Calculated properties

Formula, System, Method, Remark, Quadrupole coupling eQVzz/h of ²⁷Al [MHz], Net spin on the atom (in its Voronoi cell) [electrons]
2H-AlN, "complex formed by a Hf dopant on an Al site and a Zr dopant on an Al site, charge 0, spin 1, about Cs symmetry, nucleus: Al with 4 N at 1.87 to 1.92 Å, 4.67 Å from the atom with the most spin", DD-PBE0 on HSE06 geometries, the ground state is unsure, -4.44, 0.010
sapphire (Al₂O₃), "complex formed by a C dopant on an O site and a Si dopant on an Al site, charge 0, spin 1/2, about C1 symmetry, nucleus: Al with 5 O at 1.88 to 2.02 Å and 1 C at 1.92 Å, 1.92 Å from the atom with the most spin", r2SCAN on HSE06 geometries, -, -12.9, 0.010